First-principles data

Q: What does PBE0-D3(BJ) on r2SCAN+rVV10 geometries give for the reaction Ga-O + H2O → Ga-OH + H-O of one molecule with one Ga-O bond in non-crystalline InGaZnO4 (representative Ga–O bond of 1.87 Å, attacked Ga 5-coordinated by O, leaving O bonded to 1 Ga, 2 Zn and 1 In at 103°, 106° and 131° to the bond) (remark: barely checked against measurements; a learned potential made the glass; other bonds change too; probably about 0.2 eV too low, to judge by coupled cluster on molecules; the search is unsure in glasses with a metal; the attacked bond doesn't fully break)?
A: The transition-state energy (relative to the free gas and the empty glass) is 0.93 eV.

Q: What does r2SCAN+rVV10 give for the reaction Ge-Se + H2S → Ge-SH + H-Se of one molecule with one Ge-Se bond in amorphous GeSe2 (at one 2.39 Å bond picked as typical, with the attacked Ge bonded to 4 Se, and the leaving Se to 2 Ge at an angle of 80° to the bond) (remark: barely checked against measurements; a learned potential made the glass; probably about 0.2 eV too low, to judge by coupled cluster on molecules)?
A: The transition-state energy (relative to the free gas and the empty glass) is 1.17 eV and the activation barrier (from the molecule's lowest state beside the bond) is 0.78 eV.